We ran HSE06+D3(BJ)//r²SCAN+rVV10 on Mo_6 on β-Si3N4(10-10) (4.5 NH2 nm⁻² and 4.5 NH nm⁻²) (without surface reaction) (remark: the same calculation in r2SCAN+rVV10 missed its lab check; may include a change of the surface itself; a lower flat form between the capping groups may have been missed) and found that its energy of the heaped or upright form less the flat-lying form is -2.94 eV.

We ran rev-vdW-DF2 on Sb_2 cluster adsorbed on a freestanding MoS2 monolayer with a top-side S vacancy concentration of 1/16 (without surface reaction) (remark: the same calculation in r2SCAN+rVV10 missed its lab check; the flat form isn't level) and found that its energy of the heaped or upright form less the flat-lying form is 0.05 eV.

When the clean TiN(100) surface with an adsorbed Sb_4 cluster (without surface reaction) is calculated with DFT (PBEsol) (remark: the same calculation in r2SCAN+rVV10 missed its lab check), the energy of the heaped or upright form less the flat-lying form is 0.44 eV.

When a 3-atom Ir cluster on monolayer MoSe2 (unreacted with the surface) is calculated with r²SCAN+rVV10 (remark: this method missed its lab check; the flat form isn't level), the energy of the heaped or upright form less the flat-lying form is -0.69 eV.

We ran DFT (PBEsol) on a supported Pd_6 cluster on bare WC(0001), W-terminated (without surface reaction) (remark: the same calculation in r2SCAN+rVV10 missed its lab check; a larger cell may hold a lower, longer shape) and found that its energy of the heaped or upright form less the flat-lying form is 1.95 eV.

When Rh_5 cluster on the clean distorted cubic TaN(100) surface (without surface reaction) is calculated with DFT (PBEsol) (remark: the same calculation in r2SCAN+rVV10 missed its lab check; a larger cell may hold a lower, longer shape; rests on an intact structure that is metastable against reacting with the surface; a soft, vacancy-free slab, unlike the real crystal), the energy of the heaped or upright form less the flat-lying form is 0.08 eV.

When a 4-atom Pd cluster on Ru(0001), with a quarter layer of O in hcp hollows (2×2) (unreacted with the surface) is calculated with RPBE (remark: the same calculation in r2SCAN+rVV10 missed its lab check; a larger cell may hold a lower, longer shape; rests on an intact structure that is metastable against reacting with the surface), the energy of the heaped or upright form less the flat-lying form is 0.66 eV.

When 6-atom Cu cluster on H-covered Si(100)-(2×1), each dimer atom bearing one H (without surface reaction) is calculated with r²SCAN+rVV10 (remark: this method missed its lab check; rests on an intact structure that is metastable against reacting with the surface; the flat form isn't level), the energy of the heaped or upright form less the flat-lying form is 0.08 eV.

When a 5-atom Ti cluster on bare α-Al2O3(0001) (unreacted with the surface) is calculated with rev-vdW-DF2 (remark: the same calculation in r2SCAN+rVV10 missed its lab check; a much lower form may have been missed), the energy of the heaped or upright form less the flat-lying form is 1.02 eV.

We ran rev-vdW-DF2 on a 5-atom Au cluster on bare wurtzite ZnO(10-10) (unreacted with the surface) (remark: the same calculation in r2SCAN+rVV10 missed its lab check; a larger cell may hold a lower, longer shape) and found that its energy of the heaped or upright form less the flat-lying form is 0.03 eV.

When Nb_2 cluster supported on a WSe2 monolayer (without surface reaction) is calculated with HSE06+D3(BJ)//r²SCAN+rVV10 (remark: the same calculation in r2SCAN+rVV10 missed its lab check), the energy of the heaped or upright form less the flat-lying form is 0.51 eV.

We ran RPBE on Pt_5 on bare β-Mo2N-type tetragonal W2N(001) (without surface reaction) (remark: the same calculation in r2SCAN+rVV10 missed its lab check; rests on an intact structure that is metastable against reacting with the surface; the surface is metastable, as it has a lower form) and found that its energy of the heaped or upright form less the flat-lying form is 2.30 eV.

When Cu_3 cluster on graphene (without surface reaction) is calculated with DFT (PBEsol) (remark: the same calculation in r2SCAN+rVV10 missed its lab check), the energy of the heaped or upright form less the flat-lying form is -0.58 eV.

When the clean ZrN(100) surface with an adsorbed Mo_5 cluster (without surface reaction) is calculated with DFT (PBEsol) (remark: the same calculation in r2SCAN+rVV10 missed its lab check), the energy of the heaped or upright form less the flat-lying form is -0.52 eV.

We ran rev-vdW-DF2 on 4-atom Mn cluster supported on α-cristobalite SiO2(101) with a single-silanol density of 4.9 nm⁻² (without surface reaction) (remark: the same calculation in r2SCAN+rVV10 missed its lab check; rests on an intact structure that is metastable against reacting with the surface; its magnetic state differs between methods) and found that its energy of the heaped or upright form less the flat-lying form is -0.30 eV.

We ran rev-vdW-DF2 on the clean GaAs(110) surface with an adsorbed Cu_6 cluster (without surface reaction) (remark: the same calculation in r2SCAN+rVV10 missed its lab check; an atom lies within the surface; a larger cell may hold a lower, longer shape; rests on an intact structure that is metastable against reacting with the surface; the flat form isn't level) and found that its energy of the heaped or upright form less the flat-lying form is -0.32 eV.